DFT results

Crystal, Space group, System, Method, Remark, Result
"S-substituted monoclinic HfO2(-111) (0.8 S/nm² on O sites, starting from the bare surface)", -, "recoil ejection of Hf from the surface, kick along the outward normal to the Hf atom, which has 5 Hf-O and 1 Hf-S bonds to the surface and lies 1.13 Å below the highest atom, 1.31 nm² cell at 0 K, one trajectory after a recoil of 17.93 eV, the departing fragment being the kicked atoms with any ligands that hung on them, less any that have broken away", r2SCAN molecular dynamics, -, kinetic energy associated with the fragment's normal velocity at 129.43 fs 1.09 eV; kinetic energy associated with the fragment's normal velocity at 170.8 fs 1.10 eV; kinetic energy associated with the fragment's normal velocity at 231.33 fs 0.91 eV; kinetic energy associated with the fragment's normal velocity at 284.56 fs 0.48 eV
2H-MoS2, P63/mmc, "oxygen substitutional on sulfur complexed with a fluorine substitutional on sulfur, 2H polytype, at the measured lattice, charge 0, Cs symmetry, local vibrational mode: the highest of 4", DFT-r2SCAN, -, Δω_harm (¹⁶O → ¹⁸O at the defect O) -23.2 cm-1
bare ruthenium (0001) substrate, -, "band of the O-C stretch of CH3 bonded to O (one mode per cell) at the reacting site before the step OMe* → H2C=O* + H* (earlier: OMe is adsorbed alone), 1.0 nm² cell", rev-vdW-DF2, -, average length of the stretching bonds 1.439 Å
Cu, Fm-3m, "magnesium impurity atom on the (111) facet, unreconstructed, with the A step (close-packed, with a square microfacet), on the vicinal (557) surface with terraces 12.4 Å wide, one Mg per 7.6 Å of step", RPBE on rescaled PBEsol geometries, the same calculation in r2SCAN+rVV10 missed its lab check, "terrace-to-step segregation energy (lowest-energy site on each, positive for enrichment at steps) 0.10 eV; step energy change Δβ per unit length (Mg moved from terrace to step) -13 meV/Å; log10 of the step-to-terrace site occupancy ratio (most stable site of each, dilute Boltzmann estimate at 25 °C) 1.7; log10 of the step-to-terrace site occupancy ratio (most stable site of each, dilute Boltzmann estimate at 200 °C) 1.1; log10 of the step-to-terrace site occupancy ratio (most stable site of each, dilute Boltzmann estimate at 400 °C) 0.8"
BF3* on Ir(100), -, -, rev-vdW-DF2, this method missed its lab check on binding energies, harmonic free energy of adsorption at 10 Pa and 200 °C 0.83 eV; harmonic free energy of adsorption at 10 Pa and 300 °C 1.03 eV; harmonic free energy of adsorption at 10 Pa and 400 °C 1.23 eV
argutite (GeO2), -, "arsenic substitutional on germanium complexed with an arsenic substitutional on germanium, charge 0, atom: As with 6 O at 1.77 to 1.89 Å, part of the defect", r2SCAN ΔSCF, such values missed their lab check, "As 3d XPS chemical shift vs. As on the Ge site (q = +1) -0.89 eV; initial-state term of ΔE_B(As 3d) (reference: As on the Ge site, defect charge +1) -0.66 eV; final-state screening term in ΔE_B(As 3d) relative to As_Ge(q = +1) -0.23 eV"
reaction Al(Me-amd)Cl* → AlCl* + Me-amd* on Al-terminated NiAl(100), -, "Me-amd: N,N'-dimethylacetamidinate", optB88-vdW//rev-vdW-DF2, this method puts whole depositions too far uphill, ΔE_rxn (species adsorbed separately) -0.07 eV
bare alpha-Al2O3 (0001), -, "C atom (in C6H18N3Zr; bonded to 3 H and N; C-N 1.47 Å; one of 5 alike) of reacted ZrCp(NMe2)3 (split into C6H18N3Zr (on Al and O) and C5H5 (on Al)), coverage 0.73 per nm²", r2SCAN ΔSCF on r2SCAN+rVV10 geometries, not checked against measurements; other products may be lower, XPS chemical shift of C 1s relative to carbon bonded to 3 H and N in gaseous cyclopentadienyl tris(dimethylamino)zirconium 0.06 eV